DFT results

formula, space group, functional, remark, net magnetization [μB per atom]
Tb16WP15, Im-3m, DFT (PBEsol), 4f moments left out, 0.0
In2HgCu2S5, "C222_1, #20", HSE06+D3, -, 0.0
AgZnInTe3, Cm, HSE06 hybrid DFT, -, 0.0
Ti4C3O, "R-3m, #166", r2SCAN meta-GGA, -, 0.0
Ta3BiO9, "P2_1/m, #11", r2SCAN meta-GGA, -, 0.0
Bi3ScS6, R-3, r²SCAN+rVV10, -, 0.0
Ni2Rh3, C2/m, r2SCAN meta-GGA, -, 0.0
Cr8Mg3SrF48, "P-1, #2", r²SCAN+U+rVV10, the magnetic order is undecided, 0.1
Sc2MgHf, P4/mmm, r2SCAN meta-GGA, -, 0.0
Nb3C2, "R-3m, #166", r2SCAN meta-GGA, -, 0.0
CF-type monocalcium aluminate, -, HSE06 hybrid DFT, -, 0.0
SnPd5Si, "P4/mmm, #123", r2SCAN meta-GGA, -, 0.0